Calculations on InSc<sub>2</sub>N<sub>3</sub>(010) surface (Pmmn, no. 59) (9.1 Å film) with r2SCAN+D3(BJ)+SOC yield an ionization energy of 4.00 eV.
Calculations on SnZrO<sub>4</sub>(100) surface (I-4m2, no. 119) (5.9 Å film) with r2SCAN yield an ionization energy of 6.58 eV.
Calculations on ordered Sc<sub>0.5</sub>Al<sub>0.5</sub>N(11-20) surface (P3m1, no. 156) (5.0 Å film) with optB88-vdW yield an ionization energy of 4.28 eV.
Calculations on an ultrathin sheet of Au<sub>2</sub>SnF<sub>8</sub> with HSE12s yield an ionization energy of 10.71 eV.
Calculations on LuNaSe<sub>2</sub>(11-20) surface (R-3m, no. 166) (8.0 Å film) with r2SCAN yield an ionization energy of 5.23 eV.
Calculations on ordered PbS<sub>0.5</sub>Se<sub>0.5</sub>(100) surface (P4/nmm, no. 129) (13.0 Å film) with PBEsol yield an ionization energy of 4.55 eV.
Calculations on HfMgAs<sub>2</sub>(11-20) surface (R3m, no. 160) (7.6 Å film) with HSE06 yield an ionization energy of 4.54 eV.
With SCAN+rVV10, we obtain for the (11-20) facet of RbLaS2 (R-3m) (t_film = 8.5 Å) an ionization energy of 4.57 eV.